Computed values

MnCoPt2Ni2 [P2/m]
functional: GGA-PBEsol
V/N: 12 Å³/atom